Simulation summary

| crystal | space group | functional | magnetization M [Bohr magnetons per atom] |
|---|---|---|---|
| NaCaP | Pnma | r2SCAN | 0.00 |
| Mn3CAs | I4/mcm | r2SCAN | 0.38 |
| TaV3Ru2B4 | Amm2 | r2SCAN | 0.19 |
| NaAlSi | P4/nmm | PBE | 0.00 |
| Mn2WF7 | P-1 | r2SCAN+U | 0.00 |
| V5O8 | C2/m | r2SCAN+U | 0.69 |
| MnBr2 | P-3m1 | r2SCAN+rVV10 | 0.00 |
| K2Ca3Ge8 | Pm | r2SCAN | 0.00 |